According to DD-r2SCAN, the vacancy-magnesium pair (VN–MgAl) in AlN (global-minimum configuration found for each charge state) (remark: not checked against measurements) has a transition level above valence band (+2/+1) of 1.62 eV, a pressure coefficient of the transition level's height above the valence band (+2/+1) of -27 meV/GPa and a pressure coefficient of the transition level's depth below the conduction band (+2/+1) of 71 meV/GPa. According to G0W0 from r2SCAN + r2SCAN relaxation energies, ruthenium at an interstitial site (Ru_i) in monoclinic ZrO2 (No. 14) (remark: a lower state may be missing; less sure for a partly filled d or f shell; an unsure finite-size correction; the host's gap may be too narrow; not converged with the cell's size; not checked against measurements) has a transition level above valence band (+3/+2) of 1.93 eV. According to r2SCAN with HSE06 band edges, boron replacing oxygen (BO) in sinoite (Si2ON2) (remark: the host's gap may be too narrow) has a transition level above valence band (+1/0) of 2.33 eV, a transition level below conduction band (+1/0) of 4.29 eV, a transition level above valence band (0/-1) of 3.69 eV, a transition level below conduction band (0/-1) of 2.93 eV, a transition level above valence band (-1/-2) of 5.36 eV and a transition level below conduction band (-1/-2) of 1.26 eV. According to PBEsol on r2SCAN geometries, an extra Ni atom in hydrogenated amorphous silicon nitride (SiN:H) with 20% H (mean over cells' lowest sites) (remark: not checked against measurements; the glass is a bond-switching model; the guest binds to a flaw of the glass in some cells; charge or spin leaves the guest in some cells; this method may prefer other sites; inside a band) has a transition level above valence band (+3/+2) of -0.43 eV. According to r²SCAN, molybdenum at an interstitial site (Mo_i) in monoclinic HfO2 (No. 14) (N↑ − N↓ equivalent to 1 μB at q = -3 and 0 μB at q = -4) (remark: one charge is never the lowest (negative U); one charge would lose its carrier to a band; this method missed its lab check) has a transition level above valence band (-3/-4) of 4.82 eV and a transition level below conduction band (-3/-4) of -0.24 eV. According to r²SCAN, aluminum replacing silicon (AlSi) in low quartz (SiO2) (N↑ − N↓ equivalent to 1 μB at q = 0 and 0 μB at q = -1) (remark: this method missed its lab check) has a transition level above valence band (0/-1) of 0.85 eV and a transition level below conduction band (0/-1) of 5.75 eV. At the r²SCAN level, bismuth replacing indium (BiIn) in bixbyite In2O3 (global-minimum configuration found for each charge state) (remark: not checked against measurements) shows a transition level above valence band (+1/0) of 1.12 eV, a pressure coefficient of the transition level's height above the valence band (+1/0) of 17 meV/GPa and a pressure coefficient of the transition level's depth below the conduction band (+1/0) of 17 meV/GPa. At the r2SCAN+rVV10 level, Mn on Hf's site in free-standing monolayer 1T-HfSe2 (remark: such values missed their lab check) shows a transition level above valence band (0/-1) of 0.51 eV, a transition level below conduction band (0/-1) of 0.45 eV, a transition level relative to the vacuum level (0/-1) of -5.39 eV, a transition level above valence band (-1/-2) of 1.03 eV, a transition level below conduction band (-1/-2) of -0.08 eV and a transition level relative to the vacuum level (-1/-2) of -4.87 eV. At the HSE06 level, vanadium replacing tungsten in 2H-WSe2 (No. 194) (remark: not converged with the cell's size; less sure for a partly filled d or f shell; this method missed its lab check) shows a transition level above valence band (0/-1) of 0.30 eV and a transition level below conduction band (0/-1) of 1.22 eV. At the HSE06 level, copper at an interstitial site (Cu_i) in zincblende SiGe (ordered alloy, lowest-energy configuration for each charge state) (remark: not checked against measurements) shows a transition level above valence band (+1/0) of 0.92 eV, a pressure coefficient of the transition level's height above the valence band (+1/0) of -3 meV/GPa and a pressure coefficient of the transition level's depth below the conduction band (+1/0) of -15 meV/GPa. At the HSE06 level, a vacancy of Ga next to interstitial H in InGaZnO4 (P2/m) (with its cations ordered, net spin 0 μB at charge 0 and 1 μB at charge -1, in a metastable form at charge 0) (remark: one charge is never the lowest (negative U); a lower electronic state was found; one charge would lose its carrier to a band) shows a transition level above valence band (0/-1) of -0.04 eV and a transition level below conduction band (0/-1) of 3.06 eV. At the G0W0 from r2SCAN + r2SCAN+rVV10 relaxation energies level, aluminum at an interstitial site (Al_i) in InP (remark: a lower state may be missing; not converged with the cell's size; not checked against measurements) shows a transition level above valence band (+2/+1) of 1.22 eV. At the r2SCAN+rVV10 level, S adatom on a freestanding 1T-phase HfS2 monolayer (remark: such values missed their lab check) shows a transition level above valence band (+2/0) of -0.15 eV, a transition level below conduction band (+2/0) of 1.78 eV, a transition level relative to the vacuum level (+2/0) of -6.86 eV, a transition level above valence band (0/-2) of 1.76 eV, a transition level below conduction band (0/-2) of -0.13 eV and a transition level relative to the vacuum level (0/-2) of -4.95 eV. At the G0W0 from r2SCAN + r2SCAN relaxation energies level, indium replacing silicon (InSi) in orthorhombic Si2CN4 (No. 41) (remark: an unsure finite-size correction; the carriers may be the host's own; a charge may not be stable; the host's gap may be too narrow; not converged with the cell's size; not checked against measurements) shows a transition level above valence band (-1/-3) of 5.96 eV. According to G0W0 from r2SCAN + r2SCAN relaxation energies, copper at an interstitial site (Cu_i) in ceria (CeO2) (remark: a lower state may be missing; less sure for a partly filled d or f shell; r2SCAN misplaces the host's 4f levels; the host's gap may be too narrow; not converged with the cell's size; not checked against measurements) has a transition level above valence band (+3/+2) of 0.59 eV and a transition level above valence band (+2/+1) of 1.36 eV. According to HSE06, substitutional N on the O site in amorphous In-Zn-O (In:Zn = 1:3) (O site originally coordinated by three In (2.08, 2.11, 2.35 Å) and one Zn (2.15 Å)) (remark: a learned potential made the glass; not checked against measurements, and a related check on crystals missed; one site in one model) has a transition level above valence band (+1/-1) of 2.21 eV. At the HISS level, Ge on Si's site next to a vacancy of Si in diamond cubic Si (Fd-3m) (net spin 1 μB at charge +1 and 0 μB at charge 0) (remark: the spin is unsure; this method missed its lab check) shows a transition level above valence band (+1/0) of 0.54 eV and a transition level below conduction band (+1/0) of 0.87 eV. According to r2SCAN+rVV10, interstitial H inside the layer in free-standing monolayer 1T-ZrS2 (remark: depends on the cell's size; the same atoms are lower as another defect; one charge is never the lowest in HSE06 (negative U); such values missed their lab check) has a transition level above valence band (0/-1) of 0.73 eV, a transition level below conduction band (0/-1) of 0.81 eV and a transition level relative to the vacuum level (0/-1) of -6.07 eV. According to DD-PBE0 on r2SCAN geometries, interstitial Cd in a-SiCN:H with 39 at.% H (cell average, taking the minimum-energy configuration from each cell) (remark: not checked against measurements; the glass is a bond-switching model) has a transition level above valence band (+2/0) of 1.83 eV. At the HSE06 level, iron replacing magnesium (FeMg) in MgO (remark: less sure for a partly filled d or f shell; the host's gap may be too narrow; this method missed its lab check) shows a transition level above valence band (+1/0) of 2.96 eV, a transition level below conduction band (+1/0) of 3.58 eV, a transition level above valence band (0/-1) of 6.03 eV and a transition level below conduction band (0/-1) of 0.50 eV. According to rev-vdW-DF2, a vacancy of S beside a vacancy of S in free-standing monolayer PdS2 (pentagonal) (remark: such values missed their lab check) has a transition level above valence band (+1/0) of -0.17 eV, a transition level below conduction band (+1/0) of 1.47 eV, a transition level relative to the vacuum level (+1/0) of -5.95 eV, a transition level above valence band (0/-1) of 1.16 eV, a transition level below conduction band (0/-1) of 0.14 eV and a transition level relative to the vacuum level (0/-1) of -4.62 eV. At the r2SCAN+rVV10 + spin-orbit coupling level, the K adatom defect in free-standing monolayer WS2 (2H phase) (remark: a shallow level, mostly set by the cell's size; depends on the cell's size; such values missed their lab check) shows a transition level above valence band (+1/0) of 1.34 eV, a transition level below conduction band (+1/0) of 0.37 eV and a transition level relative to the vacuum level (+1/0) of -4.38 eV. At the DD-r2SCAN level, chromium replacing gallium (CrGa) in beta-Ga2O3 (No. 12) (Ga site surrounded by 4 O atoms averaging 1.84 Å away, m_tot(q = +2) = 1 μB, m_tot(q = +1) = 2 μB, q = +1 not in its ground-state configuration) shows a transition level above valence band (+2/+1) of 1.34 eV and a transition level below conduction band (+2/+1) of 4.20 eV. At the r²SCAN level, substitutional N on the O site in amorphous In-Zn-O (In:Zn = 1:2) (on a fourfold-coordinated O site with Zn (1.96, 2.03 Å) and In (2.06, 2.46 Å) neighbors in the defect-free host) (remark: a learned potential made the glass; not checked against measurements, and a related check on crystals missed; one site in one model) shows a transition level above valence band (+1/-1) of 0.39 eV.